DFT (PBEsol) gives vanadium dissolved at low concentration in Hf6C2N3 [P-31m] a heat of solution of V on Hf's site of 1.16 eV, a heat of solution of V on Hf's site at saturation of 1.31 eV and a change of volume by one atom of V on Hf's site of -6.0 Å³.